First-principles data

orthorhombic ordered YGa1.5Al0.5 (Fmmm) by DFT (r2SCAN) -> L* (CIELAB colour) 73, color coordinate a* 5, b* (CIELAB color) 0.00, CIELAB chroma C* 5
tetragonal Pd4MgY3 (P4/mmm) by DFT (r2SCAN) -> L* (CIELAB colour) 78, color coordinate a* 7, b* (CIELAB color) 22, CIELAB chroma C* 23
cubic Al2IrTa3C (Fd-3m) by DFT (r2SCAN) -> L* (CIELAB colour) 77, color coordinate a* 4, b* (CIELAB color) 0.00, CIELAB chroma C* 4
monoclinic Ga2In4La3 (C2/m) by DFT (r2SCAN) -> L* (CIELAB colour) 74, color coordinate a* 1, b* (CIELAB color) -1, CIELAB chroma C* 1
tetragonal BiIn2Pd2 (P4/mbm) by DFT (r2SCAN) -> L* (CIELAB colour) 88, color coordinate a* -3, b* (CIELAB color) 5, CIELAB chroma C* 5
tetragonal ZnIr5Hf4 (P4/mmm) by DFT (r2SCAN) -> L* (CIELAB colour) 71, color coordinate a* 4, b* (CIELAB color) 0.00, CIELAB chroma C* 4
tetragonal RuNi2Ti3 (P4/mmm) by DFT (r2SCAN) -> L* (CIELAB colour) 73, color coordinate a* 1, b* (CIELAB color) -6, CIELAB chroma C* 6
hexagonal Os3Th7 (P63mc) by DFT (r2SCAN) -> L* (CIELAB colour) 83, color coordinate a* 0.00, b* (CIELAB color) 4, CIELAB chroma C* 4
orthorhombic Pd3Ba2As3 (Immm) by DFT (r2SCAN) -> L* (CIELAB colour) 70, color coordinate a* -1, b* (CIELAB color) 2, CIELAB chroma C* 3
tetragonal PtNi8Si4B2 (I-42m) by DFT (r2SCAN) -> L* (CIELAB colour) 76, color coordinate a* 0.00, b* (CIELAB color) 3, CIELAB chroma C* 3
orthorhombic Mo8TaTi3 (Immm) by DFT (r2SCAN) -> L* (CIELAB colour) 81, color coordinate a* 1, b* (CIELAB color) -1, CIELAB chroma C* 1
tetragonal RuLaSb2 (P4/nmm) by r2SCAN+rVV10 -> L* (CIELAB colour) 74, color coordinate a* 2, b* (CIELAB color) 3, CIELAB chroma C* 3
SrAu2Ga (R-3m) by DFT (r2SCAN) -> L* (CIELAB colour) 85, color coordinate a* -6, b* (CIELAB color) 24, CIELAB chroma C* 24
Hf2Ni9Ge (P4/mmm) by DFT (r2SCAN) -> L* (CIELAB colour) 82, color coordinate a* 2, b* (CIELAB color) 6, CIELAB chroma C* 6
Ti3Rh (Pm-3n) by DFT (r2SCAN) -> L* (CIELAB colour) 84, color coordinate a* -2, b* (CIELAB color) 13, CIELAB chroma C* 14
orthorhombic AlPtCe (Pnma) by DFT (r2SCAN) -> L* (CIELAB colour) 77, color coordinate a* 1, b* (CIELAB color) 3, CIELAB chroma C* 3
tetragonal In2YCa (P4/mmm) by DFT (r2SCAN) -> L* (CIELAB colour) 83, color coordinate a* -2, b* (CIELAB color) -2, CIELAB chroma C* 3
monoclinic Sn2In2S3 (C2/c) by r2SCAN+rVV10 -> L* (CIELAB colour) 75, color coordinate a* 1, b* (CIELAB color) -1, CIELAB chroma C* 2
cubic InZnIr2 (Fm-3m) by DFT (r2SCAN) -> L* (CIELAB colour) 75, color coordinate a* -3, b* (CIELAB color) 2, CIELAB chroma C* 3
orthorhombic In2AgBa3 (Cmmm) by DFT (r2SCAN) -> L* (CIELAB colour) 79, color coordinate a* -1, b* (CIELAB color) 1, CIELAB chroma C* 1
Pd3Pt2Sn2 (C2/m) by DFT (r2SCAN) -> L* (CIELAB colour) 79, color coordinate a* 0.00, b* (CIELAB color) 6, CIELAB chroma C* 6
cubic AlCo4Se8 (F-43m) by DFT (r2SCAN) -> L* (CIELAB colour) 70, color coordinate a* 0.00, b* (CIELAB color) 7, CIELAB chroma C* 7
hexagonal AlCaSi (P63/mmc) by DFT (r2SCAN) -> L* (CIELAB colour) 71, color coordinate a* 1, b* (CIELAB color) -1, CIELAB chroma C* 1
orthorhombic LiB15 (Imma) by DFT (r2SCAN) -> L* (CIELAB colour) 61, color coordinate a* 2, b* (CIELAB color) -2, CIELAB chroma C* 3